Task: estimate the r2SCAN result for Mg3Y3Rh2Zn(10-10) in P-62m (12.8 Å thick layer).
Answer: avg. NN distance r_NN 2.757 Å, film thickness (nucleus to nucleus) 11.62 Å and smallest interatomic separation 2.636 Å

Task: estimate the r2SCAN+rVV10 result for a two-dimensional structure of MgNi3F8 in R-3m (number of layers: 1).
Answer: avg. NN distance r_NN 1.999 Å, thickness t measured between outermost atomic centres 1.965 Å and unit-cell parameter a 6.080 Å

Task: estimate the PBEsol result for a thin film exposing the (010) face of MgCdZn3Te5 (thickness t ≈ 9 Å (ordered-cell indices), Se substitution at the outermost Te sites).
Answer: avg. NN distance r_NN 2.519 Å, thickness t measured between outermost atomic centres 6.748 Å and nearest-neighbor distance between a substituted site and the rest of the film 2.409 Å

Q: What does r2SCAN give for YNi2Ge(10-10) in P63/mmc (3.5 Å thick layer)?
A: The avg. NN distance r_NN is 2.397 Å, the film thickness (nucleus to nucleus) is 2.446 Å and the smallest interatomic separation is 2.388 Å.

Task: estimate the PBEsol result for a thin film exposing the (10-10) face of beryllium nitride (~7 Å thick, outermost Be replaced by Mn).
Answer: avg. NN distance r_NN 1.684 Å, thickness t measured between outermost atomic centres 7.152 Å and nearest-neighbor distance between a substituted site and the rest of the film 1.811 Å

Task: estimate the r2SCAN+D3(BJ) result for a two-dimensional structure of W2Mo3S2Se8 in Cm (number of layers: 1).
Answer: avg. NN distance r_NN 2.476 Å, thickness t measured between outermost atomic centres 3.528 Å, unit-cell parameter a 3.276 Å and unit-cell parameter b 28.33 Å

Task: estimate the r2SCAN result for La2ScZn(110) in P4mm (5.0 Å thick layer).
Answer: avg. NN distance r_NN 2.947 Å, film thickness (nucleus to nucleus) 2.747 Å and smallest interatomic separation 2.727 Å

Q: What does PBEsol give for the (10-10) surface of Au3Ag3Al2 in P-62m (12.5 Å film)?
A: The avg. NN distance r_NN is 2.690 Å, the film thickness (nucleus to nucleus) is 10.99 Å and the smallest interatomic separation is 2.571 Å.

Task: estimate the PBEsol result for Fe2Rh6B(111) in Fm-3m (8.9 Å thick layer).
Answer: avg. NN distance r_NN 2.141 Å, film thickness (nucleus to nucleus) 6.663 Å and smallest interatomic separation 1.983 Å

Q: What does r2SCAN give for Ca2Ag3In2(001) in C2/m (19.6 Å thick layer)?
A: The avg. NN distance r_NN is 2.925 Å, the film thickness (nucleus to nucleus) is 18.66 Å and the smallest interatomic separation is 2.761 Å.

Q: What does PBEsol give for alpha-cobalt(0001) in P63/mmc (13.9 Å thick layer)?
A: The avg. NN distance r_NN is 2.405 Å, the film thickness (nucleus to nucleus) is 11.81 Å and the smallest interatomic separation is 2.390 Å.

Task: estimate the r2SCAN result for Zr4N5(001) in C2/m (20.4 Å thick layer).
Answer: avg. NN distance r_NN 2.133 Å, film thickness (nucleus to nucleus) 18.66 Å and smallest interatomic separation 2.048 Å

Task: estimate the r2SCAN result for In5N2P3(010) in Cm (5.8 Å thick layer).
Answer: avg. NN distance r_NN 2.242 Å, film thickness (nucleus to nucleus) 4.641 Å and smallest interatomic separation 2.071 Å

Task: estimate the HSE06 result for In4AlP2Sb3(010) in Cm (8.7 Å thick layer).
Answer: avg. NN distance r_NN 2.559 Å, film thickness (nucleus to nucleus) 7.595 Å and smallest interatomic separation 2.346 Å

Task: estimate the r2SCAN result for TaV3Ga2C2(11-20) in P3m1 (4.4 Å thick layer).
Answer: avg. NN distance r_NN 2.125 Å, film thickness (nucleus to nucleus) 2.979 Å and smallest interatomic separation 1.923 Å

Q: What does r2SCAN+rVV10 give for a sheet of Cu2MoSe4 in P-42m (2 layers)?
A: The avg. NN distance r_NN is 2.374 Å, the thickness t measured between outermost atomic centres is 8.320 Å and the mean interlayer spacing ⟨d⟩ is 5.508 Å.

Task: estimate the PBEsol result for ordered GaP0.75Sb0.25(100) in I-42m (5.6 Å thick layer).
Answer: avg. NN distance r_NN 2.486 Å, film thickness (nucleus to nucleus) 3.920 Å and smallest interatomic separation 2.399 Å

Task: estimate the PBEsol result for MnFe2(001) in Fmmm (11.9 Å thick layer).
Answer: avg. NN distance r_NN 2.383 Å, film thickness (nucleus to nucleus) 9.818 Å and smallest interatomic separation 2.377 Å

Q: What does r2SCAN give for YZrZn2(110) in Fm-3m (7.2 Å thick layer)?
A: The avg. NN distance r_NN is 2.916 Å, the film thickness (nucleus to nucleus) is 5.251 Å and the smallest interatomic separation is 2.889 Å.

Q: What does r2SCAN give for B20 PtAl(001) (9.7 Å thick layer)?
A: The avg. NN distance r_NN is 2.538 Å, the film thickness (nucleus to nucleus) is 7.997 Å and the smallest interatomic separation is 2.498 Å.

Task: estimate the PBEsol result for lead sesquioxide(11-20) in R-3 (5.8 Å thick layer).
Answer: avg. NN distance r_NN 2.168 Å, film thickness (nucleus to nucleus) 4.803 Å and smallest interatomic separation 2.094 Å

Task: estimate the r2SCAN result for Sr2Zn3(110) in Cmce (5.0 Å thick layer).
Answer: avg. NN distance r_NN 2.775 Å, film thickness (nucleus to nucleus) 4.199 Å and smallest interatomic separation 2.470 Å

Q: What does r2SCAN give for the (101) surface of RhPt2Zn3 in P4/mmm (11.4 Å film)?
A: The avg. NN distance r_NN is 2.552 Å, the film thickness (nucleus to nucleus) is 10.38 Å and the smallest interatomic separation is 2.469 Å.

Task: estimate the r2SCAN result for InGa3PSb3(010) in P1 (8.5 Å thick layer).
Answer: avg. NN distance r_NN 2.524 Å, film thickness (nucleus to nucleus) 7.501 Å and smallest interatomic separation 2.340 Å